Simulation summary

When Cs2Al2P2S (C2/m, #12) is calculated with PET-OMat-S (machine-learned potential), the G_VRH is 16.44 GPa, the Young's modulus (Voigt–Reuss–Hill average) is 40.46 GPa, the isotropic Poisson ratio (VRH) is 0.231, the polycrystalline longitudinal elastic wave velocity vl is 3.701 km s⁻¹, the speed of sound (shear waves, polycrystal) is 2.190 km s⁻¹ and the Debye temperature from elastic wave velocities is 236.1 K.
We ran PET-MAD-S 1.6 (machine-learned potential) on CaSnTeO6 (P312) and found that its G_VRH is 54.79 GPa, its Young's modulus (Voigt–Reuss–Hill average) is 139.9 GPa, its elastic tensor component C11 is 250.1 GPa, its elastic tensor component C12 is 115.6 GPa, its elastic tensor component C13 is 53.09 GPa and its elastic tensor component C33 is 109.0 GPa.
When WPd2 (Immm, #71) is calculated with PET-OMAD-S (machine-learned potential), the G_VRH is 114.1 GPa, the Young's modulus (Voigt–Reuss–Hill average) is 297.0 GPa, the isotropic Poisson ratio (VRH) is 0.301, the polycrystalline longitudinal elastic wave velocity vl is 5.169 km s⁻¹, the speed of sound (shear waves, polycrystal) is 2.755 km s⁻¹ and the Debye temperature from elastic wave velocities is 374.9 K.
We ran rVV10 on Ge2Sc2S2Te3 (R3m, #160) and found that its G_VRH is 16.25 GPa, its Young's modulus (Voigt–Reuss–Hill average) is 43.40 GPa, its elastic tensor component C11 is 62.99 GPa, its elastic tensor component C12 is 37.37 GPa and its elastic tensor component C13 is 35.03 GPa.
We ran MACE-MPA-0 (machine-learned potential) on Ba3GaO5 (I4/mcm, #140) and found that its G_VRH is 20.52 GPa, its Young's modulus (Voigt–Reuss–Hill average) is 55.43 GPa, its elastic tensor component C11 is 85.92 GPa, its elastic tensor component C12 is 50.70 GPa, its elastic tensor component C13 is 46.93 GPa and its elastic tensor component C33 is 96.39 GPa.
When K2LiP (R3m, #160) is calculated with PBEsol, the G_VRH is 5.70 GPa, the Young's modulus (Voigt–Reuss–Hill average) is 13.69 GPa, the elastic tensor component C11 is 40.22 GPa, the elastic tensor component C12 is 10.83 GPa, the elastic tensor component C13 is 5.13 GPa and the elastic tensor component C33 is 2.01 GPa.
When Hg4BeS4Se (R3m, #160) is calculated with PBEsol, the G_VRH is 17.77 GPa, the Young's modulus (Voigt–Reuss–Hill average) is 48.62 GPa, the elastic tensor component C11 is 81.39 GPa, the elastic tensor component C12 is 44.65 GPa, the elastic tensor component C13 is 48.50 GPa and the elastic tensor component C33 is 116.0 GPa.
When SrPt3Ga2 (P6/mmm, #191) is calculated with PET-OMAD-S (machine-learned potential), the G_VRH is 63.97 GPa, the Young's modulus (Voigt–Reuss–Hill average) is 165.6 GPa, the elastic tensor component C11 is 209.8 GPa, the elastic tensor component C12 is 79.67 GPa, the elastic tensor component C13 is 92.03 GPa and the elastic tensor component C33 is 269.3 GPa.
When Y4GaSi3 (Cm, #8) is calculated with PET-OMat-S (machine-learned potential), the G_VRH is 57.40 GPa, the Young's modulus (Voigt–Reuss–Hill average) is 139.6 GPa, the highest zone-center phonon frequency of the computed cell is 321.1 cm^-1, the alloy formation enthalpy from the Cmcm parent compounds YGa and YSi is -11.17 meV atom⁻¹, the isotropic Poisson ratio (VRH) is 0.216 and the polycrystalline longitudinal elastic wave velocity vl is 5.774 km s⁻¹.
We ran PBEsol on TlCuHfSe3 (Cmcm) and found that its G_VRH is 25.65 GPa, its Young's modulus (Voigt–Reuss–Hill average) is 64.40 GPa, its isotropic Poisson ratio (VRH) is 0.255, its polycrystalline longitudinal elastic wave velocity vl is 3.056 km s⁻¹ and its speed of sound (shear waves, polycrystal) is 1.752 km s⁻¹.
When Nb2VC3 (P-3m1, #164) is calculated with PET-OMAD-S (machine-learned potential), the G_VRH is 156.5 GPa, the Young's modulus (Voigt–Reuss–Hill average) is 396.5 GPa, the elastic tensor component C11 is 479.3 GPa, the elastic tensor component C12 is 169.5 GPa, the elastic tensor component C13 is 204.3 GPa and the elastic tensor component C33 is 435.5 GPa.
When AlGaTa2O8 (Cm) is calculated with PET-MAD-S 1.6 (machine-learned potential), the G_VRH is 76.99 GPa, the Young's modulus (Voigt–Reuss–Hill average) is 203.7 GPa, the isotropic Poisson ratio (VRH) is 0.323, the polycrystalline longitudinal elastic wave velocity vl is 6.618 km s⁻¹, the speed of sound (shear waves, polycrystal) is 3.386 km s⁻¹ and the Debye temperature from elastic wave velocities is 492.1 K.